At the DFT (PBEsol) level, wurtzite Al0.67Sc0.33N co-doped with Mg (8.33% of cation sites) and Ti (8.33% of cation sites) (σ = 0, single SQS configuration, Al24Sc16Ti4Mg4N48) shows a stiffened longitudinal acoustic velocity along c of 7.60 km s⁻¹.